Computed values

1. Cu₁₀Te₄S₁₃ (Cm), self-trapped hole polaron: DFT (r2SCAN) (remark: no self-trapped carrier was found) self-trapping energy 0.00 eV
2. KHfS₂F (P2₁/m), self-trapped electron polaron: DFT (r2SCAN) (remark: no self-trapped carrier was found) self-trapping energy 0.00 eV